Computed values

Formula; Space group; Theory; Volume [Å³/atom]
triclinic RhSb16Si16Te47; No. 1; r2SCAN+rVV10; 31.8